monoclinic K$_{2}$YBiS$_{4}$ (space group No. 10)
functional: PBEsol
elastic Debye temperature: 288.8 K